Simulation summary

| Formula | Space group | Theory | Result |
|---|---|---|---|
| La₄AsN₂Te₂ | C2/m, No. 12 | r2SCAN+rVV10 | sizes of spin moments (with spin-orbit coupling, As) 0.35 μB |
| GaTa₄Te₄S₄ | F4̄3m, No. 216 | r2SCAN+rVV10 | log moment slope with log volume 1.60; hydrostatic bulk modulus 63.9 GPa |
| RhBiAs | P2₁/c, No. 14 | r2SCAN meta-GGA | sunlight absorbed by an opaque piece 46 %; daylight through a 10 nm film 14 %; width of hyperbolic range 0.00 eV; mean interband ε2 from 800 to 2500 nm 23 |
| FeV₂(PO₄)₃ | P1̄, No. 2 | r2SCAN+U | elastic constant (C44) 63.0 GPa; elastic constant (C55) 54.4 GPa; elastic constant (C66) 54.8 GPa; elastic constant (C14) 1.8 GPa; elastic constant (C15) -7.1 GPa; elastic constant (C16) 6.2 GPa |
| NiPdZn₄ | C2/m, No. 12 | r2SCAN meta-GGA | resistivity times mean free path along worst axis 13.5 ×10⁻¹⁶ Ω m² |
| MgAgInGa | R3m, No. 160 | r2SCAN meta-GGA | unscreened plasma energy of free electrons 6.23 eV; least unscreened plasma energy over polarisations 5.20 eV; lowest plasmon 11.56 eV; plasmonic quality −ε1/ε2 at 633 nm 0.18; sunlight absorbed by an opaque piece 31 %; daylight through a 10 nm film 13 % |
| Y2Pt3ZnGa4 | P-4m2 | r2SCAN meta-GGA | width of hyperbolic range 0.00 eV; mean interband ε2 from 800 to 2500 nm 37 |
| KTl₂MoF₆ | Fm3̄m, No. 225 | HSE06 hybrid DFT | sizes of the largest moments within atomic spheres (Mo) 1.72 μB |
| Ca2CrTiO6 | P21/c | HSE06 hybrid DFT | sizes of the largest moments within atomic spheres (Cr) 1.67 μB |
| Rb3NaPb2F9 | P-3m1 | r2SCAN meta-GGA | interband ε2 (0.5 eV) 0.00; interband ε2 (0.75 eV) 0.10; interband ε2 (1 eV) 1.5; interband ε2 (1.25 eV) 2.0; interband ε2 (1.5 eV) 1.8; interband ε2 (2 eV) 0.47 |
| Y2ZrPt9 | P4/mmm | r2SCAN meta-GGA | mean Bader basin volume (Y) 12.2 Å³; mean Bader basin volume (Zr) 11.4 Å³; mean Bader basin volume (Pt) 18.5 Å³ |
| La₃Fe₂Si₄ | C2/m, No. 12 | r2SCAN meta-GGA | shear modulus 45.7 GPa; Young's modulus 114 GPa; Poisson ratio 0.25; density 5.59 g/cm³; hydrostatic bulk modulus 76.5 GPa; universal anisotropy index 0.42 |
| RbNa₂AgBr₄ | Cmcm, No. 63 | HSE06 hybrid DFT | calculated band gap 4.2 eV |
| ScCo₂ | P6₃/mmc, No. 194 | r2SCAN meta-GGA | reflectance (450 nm) 58 %; reflectance (550 nm) 60 %; reflectance (633 nm) 61 %; reflectance (650 nm) 60 % |
| GdIrH₆ | R3̄m, No. 166 | r2SCAN meta-GGA | electron density of states mass 6.3 m_e; effective density of conduction states at 300 K 3.9e+20 per cm³; distance to the next conduction band of its spin 0.06 eV; hole mass 0.45 m_e; hole density of states mass 0.76 m_e; effective density of valence states at 300 K 1.6e+19 per cm³ |
| Fr₂TlInBr₆ | Fm3̄m, No. 225 | r2SCAN with spin–orbit coupling | valence spin splitting 0.00 meV; valence spin splitting coefficient α 0.00 eV Å; conduction spin splitting 0.00 meV; conduction spin splitting coefficient α 0.00 eV Å |